First-principles data

Neutral Va_Ir in TaMoIr2Co4 [No. 38] (32-site supercell, all Δμ = 0 relative to the elemental phases) was studied in r²SCAN, where its energy of formation equals 3.1 eV. Within mBEEF, neutral Sb_i in Al5P3Sb2 [No. 44] (50-site supercell, all Δμ = 0 relative to the elemental phases) (remark: doubtful: it includes the strain energy of another functional's geometry) is found to have an energy of formation of 4.1 eV. Within PBEsol, neutral Va_O in Cs2TaOCl5 [No. 107] (36-site supercell, all Δμ = 0 relative to the elemental phases) is found to have an energy of formation of 5.4 eV. Within LAK, neutral Va_Mg in Mg2ZrO4 [No. 12] (42-site supercell, all Δμ = 0 relative to the elemental phases) (remark: doubtful: it includes the strain energy of another functional's geometry) is found to have an energy of formation of 9.0 eV. Within r²SCAN, a neutral Pb vacancy (site 4 of 4) in Pb7Se6Te [P-1] (28-atom cell, from the pure elements) is found to have an energy of formation of 2.3 eV. Neutral N_i in MoIr6Rh [No. 187] (24-site supercell, all Δμ = 0 relative to the elemental phases) was studied in r2SCAN+SOC (remark: doubtful: it includes the strain energy of another functional's geometry), where its energy of formation equals 2.5 eV. Neutral Va_V in VTaO4 [No. 13] (24-site supercell, all Δμ = 0 relative to the elemental phases) was studied in PBEsol, where its energy of formation equals 3.1 eV. Neutral O_i in CaRuO4 [No. 80] (24-site supercell, all Δμ = 0 relative to the elemental phases) was studied in MACE-MPA-0 (machine-learned potential), where its energy of formation equals 0.0 eV. Within r2SCAN+rVV10, neutral Va_Ge (site 8 of 8) in SnGe4 [No. 8] (Ge-rich case, periodic cell with 30 atoms) (remark: doubtful: it includes the strain energy of another functional's geometry) is found to have an energy of formation of 2.1 eV. Neutral C_i in Ge7Si5C2 [No. 160] (42-site supercell, all Δμ = 0 relative to the elemental phases) was studied in HSE06 (remark: doubtful: it includes the strain energy of another functional's geometry), where its energy of formation equals 2.3 eV. Within LDA, a neutral In vacancy (site 3 of 4) in MgIn9Ga2 [P4/mmm] (24-atom cell, from the pure elements) (remark: doubtful: it includes the strain energy of another functional's geometry) is found to have an energy of formation of 0.7 eV. Neutral Ru_P in YbRu2P2 [No. 139] (25-site supercell, all Δμ = 0 relative to the elemental phases) was studied in r²SCAN (remark: doubtful), where its energy of formation equals 3.3 eV. Neutral Va_Si in Fe6GeSi [No. 123] (32-site supercell, all Δμ = 0 relative to the elemental phases) was studied in MACE-MPA-0 (machine-learned potential), where its energy of formation equals 3.0 eV. Neutral Va_W in NbWS4 [No. 1] (36-site supercell, all Δμ = 0 relative to the elemental phases) was studied in HSE06+D3(BJ) (remark: doubtful: it includes the strain energy of another functional's geometry), where its energy of formation equals 7.0 eV. Within r²SCAN, a neutral In-on-Rh antisite in YRhPdIn [F-43m] (32-atom cell, from the pure elements) is found to have an energy of formation of 1.0 eV. Neutral Ti_Ta in Ti2TaSn [No. 131] (32-site supercell, all Δμ = 0 relative to the elemental phases) was studied in HSE06 (remark: doubtful: it includes the strain energy of another functional's geometry), where its energy of formation equals -0.4 eV.